Task: estimate the revPBE result for MgZn2S2Se [P3m1] (+1.5% biaxial strain in the (0001) plane).
Answer: strain energy per atom 3.527 meV per atom and avg. in-plane stress (+ = tension) 1.654 GPa

Task: estimate the LDA result for a sheet of MoSeTe (+1.2% biaxial strain in its plane).
Answer: strain energy per atom 3.793 meV per atom and mean normal membrane stress (tension positive) 1.484 N/m

Q: What does PBE give for a sheet of WTeSe (+0.75% biaxial strain in its plane)?
A: The strain energy per atom is 1.419 meV per atom and the mean normal membrane stress (tension positive) is 0.896 N/m.

Q: What does PBE give for Al3NPAs [P3m1, trigonal] (-1.6% biaxial strain in the (0001) plane)?
A: The strain energy per atom is 5.137 meV per atom and the avg. in-plane stress (+ = tension) is -2.753 GPa.

Task: estimate the PET-OMAD-S (machine-learned potential) result for cesium hexaiodostannate(IV) double perovskite (+2% uniaxial strain along [001]).
Answer: strain energy per atom 0.558 meV per atom and σ_uniaxial (tensile > 0) 0.213 GPa

Task: estimate the LDA result for bismuth antimonide [R3m, rhombohedral] (+4.5% uniaxial strain along [0001], other dimensions held).
Answer: strain energy per atom 8.756 meV per atom and σ_uniaxial (tensile > 0) 2.018 GPa

Task: estimate the PBEsol result for NbVO5 [Cm, monoclinic] (-3.6% biaxial strain in the (001) plane, other dimensions held).
Answer: strain energy per atom 46.40 meV per atom and avg. in-plane stress (+ = tension) -16.20 GPa

Q: What does PET-MAD-S 1.6 (machine-learned potential) give for V3B4 [Immm, orthorhombic] (+2% biaxial strain in the (010) plane)?
A: The strain energy per atom is 12.64 meV per atom and the avg. in-plane stress (+ = tension) is 11.72 GPa.

Q: What does non-SCC DFTB (tight binding) give for silicon(IV) oxide [P1, triclinic] (+1% biaxial strain in the (001) plane)?
A: The strain energy per atom is 0.878 meV per atom and the avg. in-plane stress (+ = tension) is 0.934 GPa.

Q: What does B3LYP give for SnOS [P2_13, cubic] (+1% uniaxial strain along [110]) (remark: doubtful: it includes the strain energy of another functional's geometry)?
A: The strain energy per atom is 0.028 meV per atom.

Q: What does MACE-MPA-0 (machine-learned potential) give for RuPdNi2Ge4 [Pm, monoclinic] (+0.5% biaxial strain in the (001) plane)?
A: The strain energy per atom is 0.398 meV per atom and the avg. in-plane stress (+ = tension) is 0.858 GPa.

Q: What does PBEsol give for GaInN2 [R-3m, rhombohedral] (-3.6% biaxial strain in the (0001) plane)?
A: The strain energy per atom is 44.51 meV per atom and the avg. in-plane stress (+ = tension) is -19.00 GPa.

Task: estimate the PET-OMAD-S (machine-learned potential) result for MnP-type platinum monosilicide (+2% biaxial strain in the (001) plane).
Answer: strain energy per atom 9.748 meV per atom and avg. in-plane stress (+ = tension) 5.052 GPa

Q: What does LDA give for HfTi3Si4 [Pmn2_1, orthorhombic] (-1% biaxial strain in the (001) plane)?
A: The strain energy per atom is 3.519 meV per atom and the avg. in-plane stress (+ = tension) is -3.652 GPa.

Task: estimate the GFN1-xTB (tight binding) result for 3C-carborundum [F-43m, cubic] (+2.25% biaxial strain in the (110) plane, other dimensions held).
Answer: strain energy per atom 17.41 meV per atom and avg. in-plane stress (+ = tension) 10.49 GPa

Q: What does EAM (force field) give for Ni2AgCuAl2 [Amm2, orthorhombic] (+1.2% biaxial strain in the (001) plane) (remark: doubtful: it relaxed to a cell whose proportions differ from the given one's by over 8%)?
A: The strain energy per atom is 1.840 meV per atom and the avg. in-plane stress (+ = tension) is 1.482 GPa.